Simulation summary

compound; system; method; remark; electric quadrupole coupling constant C_Q of the O-17 nucleus [MHz]
amorphous InGaZnO4 of low density (5.53 g/cm³); "O atom (bonded to 2 In and 2 Zn; 2.67 Å from the defect) at an O vacancy holding two H (charge 0; as two H on metals; the missing O was bonded to 4 In; nearest metals In at 2.1 Å, In at 2.3 Å, In at 2.3 Å, In at 2.5 Å and Zn at 3.5 Å)"; HSE06 on r2SCAN geometries; "such values missed their lab check; a learned potential made the glass; the structure isn't a minimum in HSE06"; 1.68